DFT-r2SCAN gives SrCaIrGaO6 (#8) (-1% uniaxial strain along [001]) a calculated energy gap of 0.00 eV.

PET-OMAD-S (machine-learned potential) predicts that Al4PAs3 (#38) has a Debye temperature ΘD from the average sound velocity of 390.4 K.

DFT-HSE06 gives Mn2FePtNi8 (#8) (-1.6% biaxial strain in the (100) plane) a calculated energy gap of 0.00 eV.

MACE-MPA-0 (machine-learned potential) predicts that Ti3VCo4 (#123) has a formation energy of -0.29 eV atom⁻¹.

DFT-r2SCAN predicts that CoNiAg2 (#187) (remark: doubtful: two programs disagree under PBEsol) has a formation energy of 0.38 eV atom⁻¹.

PET-OMAD-S (machine-learned potential) predicts that Cs4CuAuAs2 (#12) has a lowest Γ-point phonon frequency excluding acoustic modes (imaginary reported as negative) of 34.17 cm^-1.

DFT-HSE06 predicts that MoSe3 (#182) (remark: doubtful: the cell's symmetry or starting geometry may have kept it from a lower structure) has a calculated energy gap of 0.00 eV.

DFT-r2SCAN gives VPd5 (#65) (-2.4% biaxial strain in the (100) plane, other dimensions held) a net magnetization of 0.21 μB/atom.

r²SCAN+rVV10 predicts that Sn3HfSSe7 (#8) (-0.5% uniaxial strain along [010]) has an a-axis lattice constant of 25.60 Å, a b of 3.764 Å, a c lattice constant of 6.623 Å, a ρ of 6.003 g/cc, a mean nearest-neighbor separation of 2.660 Å and a shortest Sn nearest-neighbour distance of 2.673 Å.

optB86b-vdW gives Cd2LaInSi (#107) (on the lattice of Mg2LaInSi) a density of states within about 0.2 eV of the Fermi energy of 0.586 states/eV per atom.

DFT-HSE06 predicts that Na3AuTe2 (#214) (+1.2% uniaxial strain along [111]) has an a-axis lattice constant of 11.43 Å, a ρ of 4.638 g/cc, a mean nearest-neighbor separation of 2.895 Å, a shortest Na nearest-neighbour distance of 3.185 Å, a distance from sodium to the furthest atom in its first coordination sphere of 3.575 Å and a mean transverse strain ε_trans of -0.338 %.

HLE17 predicts that NiAs-type MgTe (-1% uniaxial strain along [1-100]) has a hole effective mass (harmonic mean over directions) of 0.489 mₑ.

DFT-r2SCAN gives C10HgMn2O10 (#2) a me* of 3.86 mₑ.

SevenNet-0 (machine-learned potential) gives Mg2CdZn2S5 (I-4m2) a lowest Γ-point phonon frequency excluding acoustic modes (imaginary reported as negative) of 50.61 cm^-1.

DFT-r2SCAN predicts that Ca5P8 (#12) (-1% biaxial strain in the (001) plane) (remark: doubtful) has a me* of 0.48 mₑ.

DFT-HSE06 gives CaMnAsH (P4/nmm) (at 10 GPa) a net magnetization of 0.62 μB/atom.